Calculated properties

- bcc W Σ19[1$\bar{1}$0](331) STGB: PBEsol (remark: the same calculation in r2SCAN missed its lab check) specific grain boundary energy 2.680 J/m2